DFT results

anhydrous carnotite (VUKO6) by r2SCAN => average atomic basin volume of potassium from Bader analysis 21.2 Å3, average atomic basin volume of uranium from Bader analysis 14.1 Å3, average atomic basin volume of vanadium from Bader analysis 7.1 Å3, average atomic basin volume of oxygen from Bader analysis 16.6 Å3
UCuSr2S5 [Cmc2_1] by r2SCAN => average atomic basin volume of strontium from Bader analysis 18.9 Å3, average atomic basin volume of copper from Bader analysis 13.3 Å3, average atomic basin volume of uranium from Bader analysis 18.4 Å3, average atomic basin volume of sulfur from Bader analysis 28.6 Å3
PtRuNiV [Pmmm] by r2SCAN => average atomic basin volume of vanadium from Bader analysis 9.0 Å3, average atomic basin volume of nickel from Bader analysis 10.8 Å3, average atomic basin volume of ruthenium from Bader analysis 15.1 Å3, average atomic basin volume of platinum from Bader analysis 17.6 Å3
Ba9Ca3Mo4N16 [P21] by r2SCAN => average atomic basin volume of barium from Bader analysis 26.3 Å3, average atomic basin volume of calcium from Bader analysis 13.5 Å3, average atomic basin volume of molybdenum from Bader analysis 11.8 Å3, average atomic basin volume of nitrogen from Bader analysis 19.3 Å3
PdNi2Sc2 [P4/mbm] by r2SCAN => average atomic basin volume of scandium from Bader analysis 10.6 Å3, average atomic basin volume of nickel from Bader analysis 17.2 Å3, average atomic basin volume of palladium from Bader analysis 22.5 Å3
Al3Rh2Ni [P4/mmm] by r2SCAN => average atomic basin volume of nickel from Bader analysis 17.4 Å3, average atomic basin volume of rhodium from Bader analysis 21.6 Å3, average atomic basin volume of aluminum from Bader analysis 5.3 Å3
Bi9YBa10O30 [P-1] by r2SCAN => average atomic basin volume of barium from Bader analysis 23.8 Å3, average atomic basin volume of yttrium from Bader analysis 12.2 Å3, average atomic basin volume of bismuth from Bader analysis 14.2 Å3, average atomic basin volume of oxygen from Bader analysis 14.8 Å3
TaCoIrCu [F-43m] by r2SCAN => average atomic basin volume of tantalum from Bader analysis 12.4 Å3, average atomic basin volume of cobalt from Bader analysis 12.0 Å3, average atomic basin volume of iridium from Bader analysis 19.3 Å3, average atomic basin volume of copper from Bader analysis 11.0 Å3
RuIBr2 [Amm2] by r2SCAN+rVV10 => average atomic basin volume of ruthenium from Bader analysis 14.6 Å3, average atomic basin volume of iodine from Bader analysis 37.5 Å3, average atomic basin volume of bromine from Bader analysis 32.2 Å3
Mn2Sb3O5I3 [P-1] by r2SCAN+U+rVV10 => average atomic basin volume of manganese from Bader analysis 11.5 Å3, average atomic basin volume of antimony from Bader analysis 22.0 Å3, average atomic basin volume of oxygen from Bader analysis 13.7 Å3, average atomic basin volume of iodine from Bader analysis 46.3 Å3
TaLiRb2Se4 [Fddd] by r2SCAN+rVV10 => average atomic basin volume of rubidium from Bader analysis 29.9 Å3, average atomic basin volume of lithium from Bader analysis 3.7 Å3, average atomic basin volume of tantalum from Bader analysis 16.1 Å3, average atomic basin volume of selenium from Bader analysis 43.5 Å3
C14H9CuN6S [Ama2] by r2SCAN+rVV10 => average atomic basin volume of copper from Bader analysis 13.0 Å3, average atomic basin volume of carbon from Bader analysis 9.5 Å3, average atomic basin volume of nitrogen from Bader analysis 16.1 Å3, average atomic basin volume of hydrogen from Bader analysis 6.4 Å3, average atomic basin volume of sulfur from Bader analysis 27.9 Å3
V4RuRh4 [I4/mmm] by r2SCAN => average atomic basin volume of vanadium from Bader analysis 10.8 Å3, average atomic basin volume of ruthenium from Bader analysis 14.8 Å3, average atomic basin volume of rhodium from Bader analysis 16.1 Å3
RhNi2S4 [P-1] by r2SCAN => average atomic basin volume of nickel from Bader analysis 10.2 Å3, average atomic basin volume of rhodium from Bader analysis 14.0 Å3, average atomic basin volume of sulfur from Bader analysis 18.2 Å3
RbNTeO3F4 [P-1] by r2SCAN => average atomic basin volume of rubidium from Bader analysis 26.5 Å3, average atomic basin volume of nitrogen from Bader analysis 5.6 Å3, average atomic basin volume of tellurium from Bader analysis 15.5 Å3, average atomic basin volume of oxygen from Bader analysis 15.9 Å3, average atomic basin volume of fluorine from Bader analysis 16.1 Å3
CrAg2Rb3F9 [P-3m1] by r2SCAN+U => average atomic basin volume of rubidium from Bader analysis 24.5 Å3, average atomic basin volume of silver from Bader analysis 16.0 Å3, average atomic basin volume of chromium from Bader analysis 7.5 Å3, average atomic basin volume of fluorine from Bader analysis 14.3 Å3
AuAgI2Cl2 [C2/c] by r2SCAN+rVV10 => average atomic basin volume of silver from Bader analysis 21.5 Å3, average atomic basin volume of gold from Bader analysis 21.0 Å3, average atomic basin volume of iodine from Bader analysis 38.2 Å3, average atomic basin volume of chlorine from Bader analysis 28.9 Å3
HfBaSi3O9 [P-6c2] by r2SCAN => average atomic basin volume of barium from Bader analysis 26.6 Å3, average atomic basin volume of hafnium from Bader analysis 9.8 Å3, average atomic basin volume of silicon from Bader analysis 2.8 Å3, average atomic basin volume of oxygen from Bader analysis 16.7 Å3
Dy3Ni6Ga2 [Im-3m] by r2SCAN => average atomic basin volume of dysprosium from Bader analysis 17.9 Å3, average atomic basin volume of nickel from Bader analysis 14.0 Å3, average atomic basin volume of gallium from Bader analysis 16.7 Å3
Co3Sr3N5 [P-1] by r2SCAN => average atomic basin volume of strontium from Bader analysis 17.2 Å3, average atomic basin volume of cobalt from Bader analysis 10.2 Å3, average atomic basin volume of nitrogen from Bader analysis 15.1 Å3
ScAgBaSe3 [Cmcm] by r2SCAN+rVV10 => average atomic basin volume of silver from Bader analysis 19.3 Å3, average atomic basin volume of barium from Bader analysis 26.3 Å3, average atomic basin volume of scandium from Bader analysis 11.3 Å3, average atomic basin volume of selenium from Bader analysis 31.2 Å3
Sc2VAuN [P4/mmm] by r2SCAN => average atomic basin volume of scandium from Bader analysis 10.4 Å3, average atomic basin volume of vanadium from Bader analysis 12.7 Å3, average atomic basin volume of gold from Bader analysis 31.6 Å3, average atomic basin volume of nitrogen from Bader analysis 12.5 Å3
V2MgI6 [C2/m] by r2SCAN+U+rVV10 => average atomic basin volume of magnesium from Bader analysis 6.4 Å3, average atomic basin volume of vanadium from Bader analysis 13.4 Å3, average atomic basin volume of iodine from Bader analysis 44.3 Å3
AmKHP3O10 [P-1] by r2SCAN => average atomic basin volume of potassium from Bader analysis 21.0 Å3, average atomic basin volume of americium from Bader analysis 17.1 Å3, average atomic basin volume of hydrogen from Bader analysis 1.4 Å3, average atomic basin volume of phosphorus from Bader analysis 2.9 Å3, average atomic basin volume of oxygen from Bader analysis 16.4 Å3
Ga5ZnMg6 [Cmmm] by r2SCAN => average atomic basin volume of magnesium from Bader analysis 6.7 Å3, average atomic basin volume of zinc from Bader analysis 26.7 Å3, average atomic basin volume of gallium from Bader analysis 30.4 Å3
Mg5La3 [Cmmm] by r2SCAN => average atomic basin volume of lanthanum from Bader analysis 33.0 Å3, average atomic basin volume of magnesium from Bader analysis 27.7 Å3
Rb2WSe4 [Pnma] by r2SCAN+rVV10 => average atomic basin volume of rubidium from Bader analysis 28.4 Å3, average atomic basin volume of tungsten from Bader analysis 17.3 Å3, average atomic basin volume of selenium from Bader analysis 39.2 Å3
AlRh6Fe [C2/m] by r2SCAN => average atomic basin volume of iron from Bader analysis 10.0 Å3, average atomic basin volume of rhodium from Bader analysis 15.5 Å3, average atomic basin volume of aluminum from Bader analysis 5.5 Å3
AlAg4Mg3 [I4/mmm] by r2SCAN => average atomic basin volume of magnesium from Bader analysis 6.1 Å3, average atomic basin volume of silver from Bader analysis 27.0 Å3, average atomic basin volume of aluminum from Bader analysis 13.2 Å3
La4O4SeS2 [Amm2] by r2SCAN => average atomic basin volume of lanthanum from Bader analysis 19.8 Å3, average atomic basin volume of oxygen from Bader analysis 14.5 Å3, average atomic basin volume of selenium from Bader analysis 33.4 Å3, average atomic basin volume of sulfur from Bader analysis 27.5 Å3
GaZnMgCa [F-43m] by r2SCAN => average atomic basin volume of calcium from Bader analysis 13.7 Å3, average atomic basin volume of magnesium from Bader analysis 7.5 Å3, average atomic basin volume of zinc from Bader analysis 27.9 Å3, average atomic basin volume of gallium from Bader analysis 33.1 Å3
ZnNi14Fe [Amm2] by r2SCAN => average atomic basin volume of iron from Bader analysis 10.2 Å3, average atomic basin volume of nickel from Bader analysis 10.8 Å3, average atomic basin volume of zinc from Bader analysis 10.4 Å3